Calculated properties

[PBEsol on r2SCAN geometries] CoSi2 in Fm-3m, Co migration by the vacancy mechanism, self-diffusion (remark: not checked against measurements; activation energies built on it missed their lab check): migration barrier in all three dimensions = 2.53 eV
[HSE06] monoclinic Ga2O3, V_O–H_i, 3-fold Ga-coordinated O site, mean distance 1.91 Å, total magnetic moment 0 μB for q = +3 and 1 μB for q = +2, metastable configuration for q = +3 (remark: it has rearranged away from the named sites; one charge is never the lowest (negative U); the pair isn't bound at some charges; one vibration describes it poorly; the host also self-traps holes; from an extrapolated curve; such barriers missed their lab check, and real ones can be far lower): Marcus-theory energy barrier to hole capture, initial charge +2 = 0.02 eV
[rev-vdW-DF2] CH3C* on Ir(211), surface cell area 1.09 nm²: ΔEf per adsorbate at 0.9 nm^-2 vs. CH4(g) and H2(g), mean = 0.73 eV, ΔEf per adsorbate at 2.7 nm^-2 vs. CH4(g) and H2(g), mean = 0.77 eV, ΔEf per adsorbate at 3.7 nm^-2 vs. CH4(g) and H2(g), mean = 0.80 eV, ΔEf per adsorbate at 4.6 nm^-2 vs. CH4(g) and H2(g), mean = 0.83 eV, ΔEf per adsorbate at 5.5 nm^-2 vs. CH4(g) and H2(g), mean = 0.85 eV, ΔEf per adsorbate at 7.3 nm^-2 vs. CH4(g) and H2(g), mean = 0.97 eV
[collision-limit rate theory on PW6B95-D3(BJ)//ωB97X-D3(BJ)] gas-phase reaction HfCl4 + Si(NH2)(OSiH3)3 → Hf(NHSi(OSiH3)3)Cl3 + HCl, second reactant: a molecular model of an amino group on oxide; surface modeled: silicon oxynitride (remark: not checked against measurements; no saddle was found, and the real rate may be far lower; the pair has a much lower bound form, so the molecule may stay on the site instead; the new group bends back onto the metal, which a surface may not allow; a second search found a slower path, over a saddle): upper bound on log10(k∞/cm³ molecule⁻¹ s⁻¹) at 100 °C = -15.2, upper bound on log10(k∞/cm³ molecule⁻¹ s⁻¹) at 200 °C = -14.5, upper bound on log10(k∞/cm³ molecule⁻¹ s⁻¹) at 300 °C = -14.1, upper bound on log10(k∞/cm³ molecule⁻¹ s⁻¹) at 400 °C = -13.8
[RPBE on rescaled r2SCAN geometries] NbAs in I41md, free-standing 1.13 nm thick (112) film, 10 atomic layers, unlike faces with the top one Nb-terminated, 300 K, current along [11-1] (remark: not checked against measurements; functionals differ widely on its moments): conductance per unit width in the ballistic limit = 3.32 G₀/nm, Sharvin conductance per unit area = 0.225 ×10¹⁵ S/m², ballistic G/A as a fraction of the bulk value = 7.07, σ/σ_bulk (same constant τ) = 3.54, percentage of ballistic conductance carried by majority-spin electrons = 52 %
[ωB97X-D3(BJ)] gaseous WH2F3, name: trifluorodihydridotungsten: r(W-H) (center to ligand) = 1.679 Å, minimum W–F distance between central atom and ligand = 1.819 Å, center-to-ligand d_max(W–F) = 1.884 Å, smallest angle between two W–F bonds at the same W atom = 105 °, widest F–W–F angle = 149 °, narrowest F–W–H angle = 83 °
[DD-r2SCAN] zincblende SiGe, Fe_i center, ordered alloy, ground-state structure in each charge state (remark: not checked against measurements): relaxation volume ΔV_rel of the 0 charge state = 2.4 Å3, slope of the defect formation energy versus biaxial strain in the (001) plane (tensile positive) for charge state 0 = -17 meV/%, slope of defect formation energy vs. axial tensile strain, uniaxial stress in the [110] direction, q = 0 = -8 meV/%
[ωB97M(2)//PBE0-D3(BJ)] gas-phase reaction Mo(NtBu)2(StBu)2 + NH3 → Mo(NtBu)2(NH2)(StBu) + tBuSH (remark: not checked against measurements; the barrier from the reactants' complex may be much higher): Δ‡H (one step, 298 K, from separated reactants) = 89.8 kJ mol⁻¹
[B2GP-PLYP-D3(BJ)//ωB97X-D3(BJ)] the gas-phase dissociative ionization e⁻ + C2HF3 → CHF=CF + F⁺ + 2 e⁻, parent molecule: trifluoroethylene (remark: this method's mean absolute error is over its lab check's limit): reaction threshold energy from thermochemistry at 0 K = 22.79 eV
[scalar-relativistic r2SCAN] single gas-phase pair of neutral Cs and La atoms, lowest state found, E_int/Vnn, with Vnn the nuclear repulsion energy (remark: not checked against measurements; r2SCAN's free La atom has a configuration that isn't the lowest in CCSD(T)): φ(r = 2 Å) = 0.000529, φ(r = 2.2 Å) = 0.000279, φ(r = 2.4 Å) = 0.000134, φ(r = 2.6 Å) = 5.25e-05, φ(r = 2.8 Å) = 7.12e-06, φ(r = 3 Å) = -1.72e-05
[r2SCAN+rVV10] o-HfO2 (Pca2₁, polar), (111)-oriented film under +3% epitaxial (biaxial) strain, coherent switching in which polar and spacer layers interchange: transition-state cell volume normalised by the number of cation sites = 35.44 Å3, calculated bandgap (at the transition state) = 5.55 eV
[r2SCAN+rVV10] bilayer of MoSSe (Se-Mo-S from the bottom) on MoSSe (S-Mo-Se from the bottom) with its upper layer shifted 5/12 of the cell's long diagonal from AbA AcA stacking, sites lettered from the bottom, anions in capitals, AbA BaB is at 1/3 (remark: not checked against measurements): relative energy with respect to AbA BaB stacking = 10.35 meV per unit cell, vertical separation between the closest atomic planes of neighboring layers = 3.352 Å
[transition-state theory on RPBE//r2SCAN+rVV10] amorphous SiO2 with 4.1 OH per nm², etch step (*O)2SiF2 + HF(g) + H2O(g) → (*O)SiF3 + *OH + H2O(g) (HF breaking the Si-O back bond, with H2O as the proton's relay; once the site has reacted with 1 HF), at a site where one Si atom starts bonded to F at 1.57, F at 1.58, O at 1.59, O at 1.61 Å, 1.45 nm² cell (remark: r2SCAN+rVV10 missed its lab check on barriers; one patch of a glass that a learned potential made; one site of one small amorphous model; the products lie above the transition state; the surface is metastable, as it has a lower form): log10 of the kinetic constant in s⁻¹ for the adsorbed molecule passing over the barrier at 25 °C = -1.8, log10 of the kinetic constant in s⁻¹ for the adsorbed molecule passing over the barrier at 250 °C = 3.7, log10 of the kinetic constant in s⁻¹ for the adsorbed molecule passing over the barrier at 600 °C = 6.5
[optB88-vdW//r2SCAN+rVV10] clean W(110), reaction MoCl5 → MoCl4* + Cl* at a full inhibitor layer of pentanenitrile (bound by BuCN → C5H8N* + ½ H2; 2.7 per nm²), 1.48 nm² supercell (remark: not checked against measurements; the inhibitors move aside, over an unknown barrier): reaction energy from the separated reactants to the adsorbed products = -1.66 eV
[r²SCAN] θ-CuAl2, substitutional vanadium on the Al site (remark: not checked against measurements): lowest principal elastic dipole moment (positive sign: defect expands the lattice) = -2.0 eV, median of the three elastic dipole tensor eigenvalues (positive when the crystal tends to expand) = -0.6 eV, highest principal component of the elastic dipole tensor, P_max (positive for expansion of the host) = 0.0 eV
[r2SCAN+rVV10] layered La-doped Pca2₁ ZrO2, La on 6.25% of cation sites filling adjacent cation planes ⊥ b in turn, with compensating vacancies on 1.56% of O sites, unstressed, Zr30La2O63 simulation cell, polarization switching of 32 f.u. along the lowest unconstrained path identified (remark: not checked against measurements): activation barrier for ferroelectric switching = 32.8 meV per formula unit
[r²SCAN] wurtzite GaN in P63mc, #186, V_Ga–F_i, charge state -2 (remark: such values missed their lab check, which had only other elements): mean initial-state Ga 2p binding energy shift of 2 atoms at 2.6 Å from the defect centre, relative to the pristine crystal = -0.42 eV, Ga 2p initial-state CLS (binding-energy scale, perfect-crystal reference) of one atom at a distance of 2.7 Å from the defect centre = -0.40 eV, Ga 2p initial-state CLS (binding-energy scale, perfect-crystal reference) of one atom at a distance of 2.9 Å from the defect centre = -0.99 eV, Ga 2p initial-state CLS (binding-energy scale, perfect-crystal reference) of one atom at a distance of 3.2 Å from the defect centre = -1.09 eV, mean initial-state Ga 2p binding energy shift of 3 atoms at 3.3 Å from the defect centre, relative to the pristine crystal = -1.09 eV, mean initial-state Ga 2p binding energy shift of 2 atoms at 3.6 Å from the defect centre, relative to the pristine crystal = -1.12 eV
[rev-vdW-DF2//r2SCAN+rVV10] clean Ru(0001), reaction MoO2Cl2 → MoOCl* + O* + Cl* (in which further bonds part too), 1.01 nm² supercell (remark: r2SCAN+rVV10 missed its lab check on barriers; a higher saddle may lie on the way; the saddle may be that of another motion): ETS relative to the separated reactants = -2.52 eV
[r²SCAN] NbCoSi in Pnma, #62, after r2SCAN structural relaxation, unit cell with b < a < c: ⟨vF⟩ = 2.43 ×10⁵ m/s
[ωB97M-V without VV10//ωB97X-D3(BJ)] gaseous WCl3(NH2), name: amidotrichlorotungsten (remark: not checked against measurements): rotationally averaged electronic polarisability in the static limit = 14.3 Å3
[optB88-vdW//r2SCAN+rVV10] clean Mo(110), reaction Ru(tmm)(CO)3 → C7H5O3Ru* + H* (by C-H scission; Ru(tmm)(CO)3 = tricarbonyl(trimethylenemethane)ruthenium) at a full inhibitor layer of butanethiol (bound by BuSH → C4H9S* + ½ H2; 5.9 per nm²), 1.54 nm² supercell (remark: not checked against measurements; from a constrained structure, not a true saddle; the inhibitors move aside, over an unknown barrier): ETS relative to the separated reactants = 3.60 eV, reaction barrier from the adsorbed state = 4.07 eV, TS energy on the inhibited surface relative to that on the uninhibited surface, each at its best site = 7.88 eV
[rev-vdW-DF2] surface-bound Si atom on a slab of CoAl(110) with Al and Co in the top layer, 1.5 silicon atoms per square nanometre, energetically most favourable site (remark: metastable, as a structure with a displaced host atom lies lower): lowest of three vibrational eigenfrequencies with only the Si atom free to move = 174 cm⁻¹, Si vibrational frequency (second highest of three modes, frozen lattice) = 219 cm⁻¹, highest of three vibrational eigenfrequencies with only the Si atom free to move = 314 cm⁻¹
[scalar-relativistic ωB97M-V] an isolated pair of neutral Ge and Rb atoms, lowest electronic state found, relative to the separate atoms (remark: not checked against measurements): energy relative to the separated atoms at R = 2.2 Å = 1.490 eV, energy relative to the separated atoms at R = 2.4 Å = 0.196 eV, energy relative to the separated atoms at R = 2.6 Å = -0.712 eV
[PBEsol] Au in Fm-3m, Ge on Au's site next to a vacancy of Au, in the lowest form on its migration path (remark: a rival form or path lies close; this method missed its lab check): lowest principal elastic dipole moment (positive sign: defect expands the lattice) = -8.0 eV, median of the three elastic dipole tensor eigenvalues (positive when the crystal tends to expand) = -7.9 eV, highest principal component of the elastic dipole tensor, P_max (positive for expansion of the host) = -7.1 eV